crystal	space group	system	functional	remark	result
MoS₂	-	recoil event initiated on the sulfur sublattice, 2H polytype, bonded to 3 Mo, 150-atom supercell at 0 K, r2SCAN+rVV10 lattice, recoil along [0.7 0.3 -1 0.48], 31° off a bond direction, passing 0.8 Å from the S atom 4.4 Å ahead, single trajectory at 51.4 eV recoil	r2SCAN molecular dynamics	-	excess potential energy over the defect-free crystal at t = 38.92 fs 18.91 eV; excess potential energy over the defect-free crystal at t = 58.26 fs 30.47 eV; excess potential energy over the defect-free crystal at t = 87.22 fs 37.43 eV; excess potential energy over the defect-free crystal at t = 134.12 fs 33.92 eV; excess potential energy over the defect-free crystal at t = 197.11 fs 33.70 eV; excess potential energy over the defect-free crystal at t = 296.11 fs 26.00 eV
HfO₂	-	recoil event initiated on the oxygen sublattice, m-phase baddeleyite, axes a < b < c, monoclinic angle 99°, bound to 3 Hf, 192-atom cell, 0 K, struck atom sent about 3° off [-100], 59° away from pointing at a bonded neighbour, impact parameter 1.0 Å relative to the Hf atom 3.4 Å in front, one simulation at a recoil energy of 42.8 eV	r2SCAN molecular dynamics	the pseudopotentials are a few % off in the closest collision	excess potential energy over the defect-free crystal at t = 2.48 fs 2.35 eV; excess potential energy over the defect-free crystal at t = 3.98 fs 5.46 eV; excess potential energy over the defect-free crystal at t = 5.53 fs 8.95 eV; excess potential energy over the defect-free crystal at t = 8.27 fs 12.58 eV; excess potential energy over the defect-free crystal at t = 12.55 fs 31.45 eV; excess potential energy over the defect-free crystal at t = 18.43 fs 17.36 eV
AlSb	F-43m	recoil event initiated on the antimony sublattice, one simulation of a primary knock-on atom with 4 bonds to aluminum, 0 K cell of 144 atoms, launched with 13.1 eV roughly 3° off [111] and 68° from head-on toward a bonded neighbor, launch line passing 2.3 Å from the aluminum atom 4.6 Å ahead	r2SCAN	not checked against measurements	max. PE over trajectory frames (perfect lattice taken as zero) 11.25 eV
InP	F-43m	recoiling In atom, bonded to 4 P, 144-atom cell at 0 K, kicked along [-1 -0.72 0.65], 11° from pointing at a bonded neighbour, on a line that passes 0.5 Å from the P atom 2.5 Å ahead, one trajectory after a recoil of 17.2 eV	HSE06 on r2SCAN geometries	not checked against measurements	max. PE over trajectory frames (perfect lattice taken as zero) 14.30 eV